Computed values

neptunium disilicide in C2/c, #15, uniaxial strain ∥ [010]: +3.6%; PBEsol (remark: doubtful); E$_{strained}$ − E$_{unstrained}$ 14.99 meV/atom
nevskite (bismuth monoselenide), uniaxial strain ∥ [1$\bar{1}$00]: -1.5%; rVV10; E$_{strained}$ − E$_{unstrained}$ 0.912 meV/atom; uniaxial stress (+ tensile, − compressive) -0.720 GPa
ordered PbS$_{0.25}$Te$_{0.75}$ in P4/mmm, #123, uniaxial strain ∥ [001]: +2%; PET-OMat-S (machine-learned potential); E$_{strained}$ − E$_{unstrained}$ 3.494 meV/atom; uniaxial stress (+ tensile, − compressive) 1.586 GPa
In$_{3}$AlN$_{3}$As in Pm, #6, +2.4% equibiaxial strain in (100); LDA; E$_{strained}$ − E$_{unstrained}$ 13.13 meV/atom; average in-plane stress (tensile positive) 5.122 GPa